{"compound": "VWNbS6", "space_group": "Cm", "method": "rev-vdW-DF2", "average volume per atom [Å³ per atom]": 18}